Calculated properties

formula  space group  functional  density [g/cm³]  mean distance to the nearest neighbour [Å]  lattice constant a [Å]  lattice constant c [Å]  mean distance from the Pb site to its 4 nearest neighbours [Å]
MgPbSSe  No. 156  DFT (PBEsol)  4.727  2.574  4.275  7.605  2.851